Simulation summary

Task: estimate the r2SCAN result for Zn3Ta2NbF18 in Immm (remark: doubtful: the cell and its end members may not have kept one structure).
Answer: energy of mixing ΔE_mix (reference states: ZnNbF6 and ZnTaF6, both in space group Fm-3m) -7.474 meV/atom